| Crystal | Symmetry | Method | Result |
|---|---|---|---|
| triclinic C11H24BrNO2 | P-1, No. 2 | r2SCAN+rVV10 shifted to the HSE06 gap | index of refraction at 589 nm for light polarized 50° from the c-axis 1.59; refractive index at 589 nm in a direction 38° from the a axis 1.62; index of refraction at 589 nm for light polarized 40° from the c-axis 1.63 |
| monoclinic Ag2PdF4 | P21/c, No. 14 | r2SCAN | hole effective mass at 16° from the c axis 1.6 m_e; hole effective mass along the b axis 2.2 m_e; hole effective mass m_h* at 16° from the (100) normal 3.3 m_e |
| monoclinic La8NiCu2 | C2/m, No. 12 | r2SCAN | density of states at the Fermi level 0.87 per eV per atom |
| orthorhombic Ba3Au4Sb4 | Immm, No. 71 | r2SCAN+rVV10 | theoretical electronic band gap 0.00 eV |
| orthorhombic La2Ag3Al5 | Ibam, No. 72 | r2SCAN | real relative permittivity (n² − k²) at 633 nm 1.2; imaginary part of the relative permittivity at 633 nm 18 |
| monoclinic CuCrO3 | C2/m, No. 12 | HSE06 | theoretical electronic band gap 0.14 eV |
| monoclinic CaAlNbO5 | C2/c, No. 15 | r2SCAN | band gap pressure coefficient 9.7 meV/GPa; theoretical volume deformation potential of the band gap a_V -1.08 eV; theoretical direct-gap volume deformation potential a_V -0.55 eV; bulk modulus (K) 111 GPa |
| PbGa2Br8 | C2/m | r2SCAN+rVV10 | ΔH_f -0.95 eV atom⁻¹ |
| rhombohedral Zn2TeSe | R3m, No. 160 | r2SCAN+rVV10 | compression modulus 58 GPa |
| K3AsO3Se | P21/m | r2SCAN | number of electrons in occupied 2p states per O atom 5.0; centroid of the occupied O 2p PDOS (E_VBM = 0) -2.18 eV; number of electrons in occupied 4p states per Se atom 4.9; centroid of the occupied Se 4p PDOS (E_VBM = 0) -0.77 eV |
| tetragonal FeCu4ZnAl2 | P4/mmm, No. 123 | r2SCAN | V/N 12.5 Å³ per atom |
| La2Cu3Ga4Sn | P-4m2 | r2SCAN | real relative permittivity (n² − k²) at 633 nm -0.04; imaginary part of the relative permittivity at 633 nm 22 |